Simulation summary

Calculations on Y on Al's site next to interstitial H in alpha-Al2O3 (R-3c) (charge -1) with r2SCAN (remark: such values missed their lab check, which had only other elements) yield an initial-state Al 2p binding-energy shift from the perfect crystal (one atom 2.5 Å from the defect's centre) of -0.33 eV, an initial-state Al 2p binding-energy shift from the perfect crystal (one atom 2.9 Å from the defect's centre) of -0.37 eV and an initial-state Al 2p binding-energy shift from the perfect crystal (mean over 3 atoms 3.0 Å from the defect's centre) of -0.36 eV.